Task: estimate the DFT (PBEsol) result for the polar Pca2₁ phase of Hf0.5Zr0.5O2 with 6.25 cat.% Si ((001) film at -3% biaxial strain, one quasi-random Hf15Zr15Si2O64 cell, uniform polarization reversal through the tetragonal structure) (remark: the same calculation in r2SCAN+rVV10 missed its lab check; real films switch at far lower fields).
Answer: intrinsic coercive field from max. dE/dP along the path, forward switching 20.6 MV/cm and E_c (intrinsic, max. path slope, backward) 16.1 MV/cm

Task: estimate the B3LYP-D4/C-PCM with no outer waters result for aqueous [VO(H2O2)(O2)2]⁻ (roughly pentagonal pyramidal, singlet, ligand bound by 4 O and 1 OH, protonated at O and coordinated O; ligand, in any protonation state: peroxide).
Answer: shortest V–O(ligand) bond length 1.840 Å, longest bond length from V to the ligand's O 1.873 Å, bond length from V to the ligand's OH 2.155 Å and V–O bond length for the oxo ligand 1.606 Å

Task: estimate the ωB97X-D3(BJ) result for gas-phase ligand exchange between Ta(CH3O)5 and BH3 to form TaH(CH3O)4 and BH2OCH3.
Answer: ΔS of reaction at 1 bar and 298 K 18.4 J/(mol K) and ΔZPE of reaction 7.7 kJ mol⁻¹

Q: What does rev-vdW-DF2 give for the reaction Mo((CH3)3CN)2(CH3NCH2)(N(CH3)2)* → Mo((CH3)3CN)2(N(CH3)2)* + CH3NCH2* on Si-terminated Mo3Si(110) (remark: this method puts whole depositions too far uphill)?
A: The Δ_rE for separately adsorbed species is -0.69 eV.

Q: What does ωB97M(2)//PBE0-D3(BJ) give for the gas-phase reaction Hf(NMe2)3(OCH2CF3) → Hf(NMe2)3 + OCH2CF3 (remark: not checked against measurements)?
A: The bond dissociation enthalpy, ΔH_298 is 528.7 kJ mol⁻¹.

Q: What does HSE06 on r2SCAN geometries give for an In atom (neighbours O at 2.07, 2.10, 2.15, 2.16 and 2.17 Å; nearest metal Zn at 2.97 Å; 5.2 Å from the defect) at an O vacancy (charge +1; the missing O was bonded to 2 In and 2 Zn; nearest metals Zn at 2.0 Å, Zn at 2.0 Å, In at 2.5 Å, In at 2.7 Å and Zn at 2.8 Å) in amorphous InGaZnO_x (In/Ga/Zn molar ratio 5/1/3) (remark: not checked against measurements; a learned potential made the glass; it may ionize in a larger cell; this method's Ga and In couplings were 30 to 70% too small in two measured radicals; the isotropic part lacks core polarization; this form is never the stable one in HSE06)?
A: The A_iso(¹¹⁵In) is 95.0 MHz, the smallest-magnitude principal value of the ¹¹⁵In hyperfine tensor is 93.0 MHz, the middle eigenvalue of the In-115 hyperfine matrix (ordered by magnitude) is 93.0 MHz and the ¹¹⁵In HFCC (largest-magnitude principal component) is 100 MHz.

Task: estimate the ωB97M-V//ωB97X-D3(BJ) result for neutral loss of CO on electron ionization of gaseous MnBr(CO)2 (products: MnBr(CO)⁺ + CO + 2 e⁻) (remark: not checked against measurements).
Answer: thermodynamic threshold energy at 0 K 7.72 eV

Q: What does DFT-LDA give for wurtzite-type GaN with gadolinium substituted on 16.7% of the cation sites ((0001) film at +3% biaxial strain, one quasi-random Ga40Gd8N48 cell, lowest unconstrained path found for polarization reversal in 48 formula units) (remark: not checked against measurements)?
A: The switching barrier E_b is 75.8 meV per formula unit.

Q: What does DFT (r2SCAN) give for O-site F in amorphous In-Zn mixed oxide ([In]:[Zn] = 1:2) (at an O site originally bonded to Zn at 1.92 Å, Zn at 1.99 Å, Zn at 2.06 Å, In at 2.28 Å) (remark: a learned potential made the glass; not checked against measurements; one site in one model; includes a lasting rearrangement of the glass)?
A: The V_O filling energy per ½F2 (charge 0 vacant, +1 occupied, ε_F at the CBM, negative if energy is released) is -4.89 eV and the V_O filling energy per ½F2 (charge +2 vacant, +1 occupied, ε_F at the CBM, negative if energy is released) is -4.12 eV.

Q: What does r2SCAN ΔSCF give for the V_O–H_i pair in wurtzite BeO in P63mc (charge -1, atom: Be with 4 O at 1.60 to 1.65 Å, 3.1 Å from the defect) (remark: such values missed their lab check, which had only other elements)?
A: The Be 1s core-level binding energy shift from the defect-free crystal is -0.76 eV, the Be 1s initial-state CLS vs. defect-free bulk is -0.73 eV and the final-state term of the Be 1s CLS (referenced to the defect-free bulk) is -0.03 eV.

Q: What does rev-vdW-DF2 give for the band of the O-H stretch of hydrogen-bonded OH bonded to two Al (the 2nd highest in wavenumber of 3 such; one mode per cell) at the reacting site after the step O-H* + SiMe3Cl → O-SiMe3* + HCl on α-Al2O3(0001) (hydroxylated, bridging OH: 15.3 nm⁻²) (1.4 nm² cell) (remark: not checked against measurements; the product may have lower forms)?
A: The absolute IR intensity A per cell (E-field perpendicular to the surface) is 0.2 km/mol.

Task: estimate the DFT (PBEsol) result for the step along [001] on the (110) surface of NiAl in Pm-3m (unreconstructed, one layer high, from the vicinal (430) surface with terraces 14.2 Å wide, lowest-energy edge termination in PBEsol at midway chemical potentials, whose least coordinated atom is Al with 8 neighbours, with 0.5 more Al atoms per period than the crystal and its terraces would have) (remark: the same calculation in r2SCAN+rVV10 missed its lab check).
Answer: formation energy per step period at the center of the chemical potential range bounded by the pure elements 289 meV, E_step per unit length (μ midway between the pure-element limits) 100.8 meV/Å, step formation energy per period in the Ni-rich limit (μ_Ni of pure Ni) 628 meV and step formation energy per period in the Al-rich limit (μ_Al of pure Al) -51 meV

Task: estimate the LAK on r2SCAN geometries result for a Ga atom (bonded to 4 O; 3.57 Å from the defect) at interstitial H (charge -1; as a hydroxyl; nearest metals Zn at 2.5 Å, Zn at 2.6 Å, Zn at 2.7 Å, Zn at 3.0 Å and Zn at 3.0 Å) in amorphous Ga-Zn-O with Ga:Zn = 1:5 (remark: such values missed their lab check; a learned potential made the glass; it may ionize in a larger cell; metals trap two of the electrons, and in HSE06 such forms are almost never as stable as charge +1).
Answer: ⁷¹Ga C_Q -12.1 MHz

Q: What does PBEsol + Boltzmann transport with a constant mean free path give for Mg2Rh in I4/mmm (r2SCAN structure) (remark: not checked against measurements)?
A: The three-axis-averaged transverse orbital Δρ/ρ(0) at Bℓ = 100 T nm (ℓ the mean free path) is 0.53 %, the three-axis-averaged transverse orbital Δρ/ρ(0) at Bℓ = 1000 T nm (ℓ the mean free path) is 18 %, the three-axis-averaged longitudinal orbital magnetoresistance at Bλ = 100 T·nm is 0.22 % and the three-axis-averaged longitudinal orbital magnetoresistance at Bλ = 1000 T·nm is 9.4 %.

Q: What does ωB97X-D3(BJ) give for gaseous Ga(NEt2)2⁻ (singlet, anion of: bis(diethylamido)gallium)?
A: The vibrational zero-point energy is 7.512 eV.

Q: What does PBEsol ΔSCF on r2SCAN+rVV10 geometries give for an O atom (in C3H5O2; bonded to C, and to Hf of the surface; one of 2 alike) of reacted EtCOOH (split into C3H5O2 (on Hf) and H (on O)) on hydroxylated monoclinic HfO2 (-111) facet with 2.3 terminal OH and 2.3 μ-OH groups per nm² (coverage 0.76 per nm²) (remark: its lab check passed, but had no case like this; other products may be lower)?
A: The O 1s BE (vs. E_vac of the adsorbate-free surface, one-point calibration to experiment) is 537.14 eV and the O 1s core-level shift with respect to the substrate line is 1.79 eV.

Task: estimate the DFT (r2SCAN) result for an O atom (bonded to 1 Ga and 3 Zn; 3.45 Å from the defect) at an O vacancy holding one H (charge +1; as H on metal; the missing O was bonded to 1 In, 1 Ga and 2 Zn; nearest metals Ga at 1.8 Å, Zn at 1.9 Å, In at 2.4 Å, Zn at 2.6 Å and Ga at 3.6 Å) in amorphous InGaZnO_x (In/Ga/Zn molar ratio 1/3/2) (remark: not checked against measurements; a learned potential made the glass; without the cell's charged background, about 0.2 eV higher per unit of positive charge; with the core hole its sign may differ).
Answer: initial-state O 1s core-level binding energy shift relative to the O average in the defect-free film 0.34 eV and ΔE_B(O 1s, initial state) with respect to the same site in the defect-free cell -0.06 eV

Task: estimate the hybrid DFT (HSE06) result for wurtzite-type Al0.75Sc0.25N with lutetium substituted on 4.17% of the cation sites (stress-free, one quasi-random Al34Sc12Lu2N48 cell) (remark: the same calculation in r2SCAN+rVV10 missed its lab check).
Answer: ε_∞ perpendicular to c 4.68 and ε∞ (E ∥ c) 4.87

Q: What does r2SCAN+rVV10 give for magnesium-substituted bulk Al0.67Sc0.33N in the graphite-like hexagonal phase (sheets held planar, 6.25% of cations substituted, compensated by removing 2.08% of the nitrogen) (stress-free, one quasi-random Al29Sc16Mg3N47 cell)?
A: The cell volume normalized per cation site is 22.13 Å3 and the c/a is 1.239.

Q: What does HSE06 ΔSCF on r2SCAN geometries give for an O atom (neighbours Zn at 1.94 Å (which has 4 O), In at 2.16 Å (7 O), In at 2.20 Å (6 O), In at 2.20 Å (7 O); 3.12 Å from the defect) at an O vacancy holding one H (charge +1; as H on metal; the missing O was bonded to 2 In, 1 Ga and 1 Zn; nearest metals Zn at 1.8 Å, In at 2.0 Å, In at 2.1 Å, Ga at 2.8 Å and Ga at 3.5 Å) in amorphous In-Ga-Zn oxide (In:Ga:Zn = 3:1:2) (remark: not checked against measurements; a learned potential made the glass; without the cell's charged background, about 0.2 eV higher per unit of positive charge)?
A: The O 1s core-level binding energy shift relative to the O average in the defect-free film is -0.41 eV.

Q: What does DD-RSH-CAM give for the Cl_i defect in t-Te (remark: a lower state may be missing; a charge may not be stable; a further charge may be stable; this method missed its lab check)?
A: The most positive stable charge is 1 e and the lowest value of q among the stable charge states is -1 e.

Q: What does r2SCAN-D4//PBE0-D3(BJ) give for the gas-phase reaction Zr(CF3)(NMe2)3 → Zr(NMe2)3 + CF3 (remark: not checked against measurements)?
A: The bond dissociation enthalpy, ΔH_298 is 314.6 kJ mol⁻¹.

Q: What does rev-vdW-DF2 give for the dissociation step *CH2C(O)CHNCHO → *OCHNCHCO + *CH2 on the (111) facet of Cu?
A: The breaking C–C bond length in the transition state is 2.40 Å, the modulus of the imaginary harmonic frequency of the transition structure on a rigid slab is 58 cm⁻¹, the q_Bader(ads) at the TS is -1.43 e and the ZPVE correction to the forward barrier height is -0.12 eV.

Q: What does transition-state theory on r2SCAN+rVV10 give for the reaction Mo(NtBu)2(NMe2)2 → Mo(NtBu)(NMe2)2* + NtBu* (Mo(NtBu)2(NMe2)2 = bis(tert-butylimido)bis(dimethylamido)molybdenum) at a full inhibitor layer of trimethoxy(propyl)silane (bound by Si(nPr)(OMe)3 → SiC5H13O2* + CH2O* + ½ H2; 2.0 per nm²) on bare molybdenum(110) (1.54 nm² cell, gas at 10 Pa) (remark: not checked against measurements; from a constrained structure, not a true saddle; its electronic state is in doubt; with estimated vibrations)?
A: The log10 of the forward prefactor in s⁻¹ at 250 °C, with the adsorbed state as the initial state is 9.5 and the log10 k_fwd (k_fwd in s⁻¹, adsorbed reactant) at 250 °C is -56.0.